(001)-oriented Au9Mg2 surface (space group C2/m), thickness t = 18.7 Å by MS1 => D(E) averaged from about 0.2 eV below to about 0.2 eV above EF 0.289 states/eV per atom
AsIn3P2 (space group P6_3mc) by DFT-PBEsol => G_VRH 29.91 GPa, Hill-averaged Young's modulus 77.42 GPa, C11 106.2 GPa, C12 46.19 GPa, C13 34.05 GPa
(11-20)-oriented Ge2HgS2 surface (space group R-3m), thickness t = 5.4 Å by DFT (r2SCAN) => surface formation energy 0.26 J/m2
AgCu2Ni (space group I4/mmm) by r2SCAN+rVV10 => formation energy from the elements 0.16 eV/atom
(11-20)-oriented CdHgTe5Zn3 surface (space group R3m), thickness t = 8.8 Å by DFT-PBEsol => surface formation energy 0.25 J/m2
(100)-oriented Al4Ge2RhY2 surface (space group I4/mmm), thickness t = 4.2 Å by N12 => workfunction 3.61 eV
(110)-oriented GaNi2Si surface (space group P4/mmm), thickness t = 3.9 Å by MS-PBEl => computed energy gap 0.00 eV
As4Ba3Si2 (space group C2/c), Sb-on-As substitution (Sb(As)) (next to 2 Si), substitution level 1/16 by hybrid DFT (HSE06) => computed maximum gap around the Fermi energy 1.349 eV, computed E_LUMO − E_HOMO 1.349 eV